DFT results

compound	symmetry	system	theory	remark	E$_{surf}$ [J/m2]
(1 1 2) tetragonal MnVZr$_{2}$Ge$_{2}$ surface	P$\bar{4}$m2	-	r²SCAN	-	1.87
(1 1 $\bar{1}$) monoclinic RuCoP$_{2}$ surface	P2$_{1}$	NM calculation	r²SCAN	-	1.69
(01$\bar{1}$8) rhombohedral InHgAsSe surface	R3m	-	r2SCAN+rVV10	-	0.51
(0 1 1) orthorhombic Pt$_{7}$IrMo surface	Fmm2	-	r²SCAN	-	2.23
(0 6 1) orthorhombic titanium disilicide surface	Cmmm	-	r²SCAN	-	1.39
(11$\bar{2}$0) hexagonal Th$_{2}$La$_{3}$Si$_{3}$C surface	P6$_{3}$/mcm	-	r²SCAN	-	0.98
(01$\bar{1}$1) trigonal AlP$_{2}$O$_{6}$NH$_{3}$F surface	P3	-	r²SCAN	-	0.52
ErAl3Ge3	R-3	(11-26) surface	r²SCAN	-	0.92
(1 0 0) orthorhombic V$_{3}$CdMg$_{4}$F$_{16}$ surface	Imm2	-	r2SCAN+U	-	0.69
(01$\bar{1}$2) rhombohedral Mg$_{2}$LuSbO$_{6}$ surface	R$\bar{3}$	-	r²SCAN	-	1.52
BeAl2SnN4	Pc	(110) surface	r²SCAN	may be polar	2.07
(20$\bar{2}$1) hexagonal Al$_{3}$CaC$_{2}$N surface	P6$_{3}$/mmc	-	r²SCAN	may be polar	1.63
(0 1 $\bar{1}$) triclinic Hf$_{15}$SrO$_{31}$ surface	P1	-	r²SCAN	-	1.12
(1 0 0) tetragonal AlMgCaPN$_{4}$ surface	I$\bar{4}$	-	r²SCAN	-	2.33
(2 2 1) L12 CdPt$_{3}$ surface	-	-	r²SCAN	-	1.51
Cu15TaNb4S20	P-4	(100) surface	r²SCAN	-	0.84
(1 0 1) orthorhombic Sn$_{4}$HfO$_{10}$ surface	Pmma	-	r²SCAN	-	1.44
CaAl3	R-3m	(01-12) surface	r²SCAN	-	0.85
HgRhSiO4(OH)	Pnma	(100) surface	GGA-PBEsol	-	0.70
HfTa2C2	Immm	(011) surface	r²SCAN	-	2.78
(1 0 0) tetragonal VZr$_{2}$YO$_{8}$ surface	I$\bar{4}$	-	r²SCAN	-	1.16
(1 1 2) orthorhombic AlRu$_{2}$FeSc$_{2}$ surface	Cmcm	-	r²SCAN	-	1.99
(10$\bar{1}$1) trigonal In$_{4}$Pd$_{20}$B$_{3}$ surface	P$\bar{3}$m1	-	r²SCAN	-	1.34
(1 2 0) orthorhombic Ti$_{2}$MnO$_{4}$ surface	Pnnm	-	r²SCAN	may be polar	1.37